Simulation summary

Q: What does r2SCAN meta-GGA give for ThCr2Si2-type BaRh2As2 (uniaxial [001] strain of +1%)?
A: The D(E) averaged from about 0.2 eV below to about 0.2 eV above EF is 0.645 states/eV per atom, the energy difference ΔE with respect to the unstrained lattice is 0.312 meV atom⁻¹ and the uniaxial stress (+ tensile, − compressive) is 0.701 GPa.

Q: What does DFT (PBEsol) give for Ir3Co (I4/mmm) (uniaxial [001] strain of +1%)?
A: The uniaxial stress (+ tensile, − compressive) is 4.201 GPa.